At the DFT (PBEsol) level, monoclinic Co3 Ge4 Ir1 (Pm, no. 6) shows a near-Fermi-level density of states (DOS, window half-width ≈ 0.4 eV) of 0.681 states/eV per atom, a Voigt–Reuss–Hill shear modulus of 77.11 GPa, a VRH-averaged elastic modulus E of 202.7 GPa, an ω_max(Γ) of the simulation cell of 307.1 cm⁻¹, an excess enthalpy over a mechanical mixture of Pnma CoGe and Pnma IrGe of 1.591 meV atom⁻¹ and a Voigt-Reuss-Hill Poisson ratio ν_VRH of 0.315.

At the r2SCAN+SOC level, trigonal C3 Nb1 Ti5 (P31m, no. 157) shows a near-Fermi-level density of states (DOS, window half-width ≈ 0.4 eV) of 0.746 states/eV per atom and an excess enthalpy over a mechanical mixture of P-3m1 Nb₂C and P-3m1 Ti₂C of 0.908 meV atom⁻¹.

At the DFT (PBEsol) level, orthorhombic Ag3 Sc1 Y1 (Cmcm, no. 63) shows a near-Fermi-level density of states (DOS, window half-width ≈ 0.4 eV) of 0.683 states/eV per atom, an ω_max(Γ) of the simulation cell of 198.8 cm⁻¹ and an excess enthalpy over a mechanical mixture of I4/mmm Sc₂Ag₃ and I4/mmm Y₂Ag₃ of 14.45 meV atom⁻¹.

At the DFT (PBEsol) level, monoclinic Hf2 Ir6 Pt3 Zr1 (C2/m, no. 12) (biaxial ε_∥ = +1.5%, (001) plane) shows a near-Fermi-level density of states (DOS, window half-width ≈ 0.4 eV) of 0.542 states/eV per atom, a strain energy E_s of 13.01 meV atom⁻¹ and a mean in-plane stress (negative in compression) of 8.730 GPa.

According to LAK, orthorhombic Rh2 Sc1 Si2 (Fmmm, no. 69) has a near-Fermi-level density of states (DOS, window half-width ≈ 0.4 eV) of 0.386 states/eV per atom.

According to hybrid DFT (HSE06), ScMo5 (P4/mmm) has a near-Fermi-level density of states (DOS, window half-width ≈ 0.4 eV) of 0.647 states/eV per atom.

According to DFT-LDA, tetragonal Cr1 Ni4 (I4/m, no. 87) has a near-Fermi-level density of states (DOS, window half-width ≈ 0.4 eV) of 1.362 states/eV per atom.

At the r2SCAN+rVV10 level, trigonal Mo2 O8 W1 (P-3m1, no. 164) (biaxial ε_∥ = +3%, (0001) plane) shows a near-Fermi-level density of states (DOS, window half-width ≈ 0.4 eV) of 0.307 states/eV per atom and a mean in-plane stress (negative in compression) of 4.065 GPa.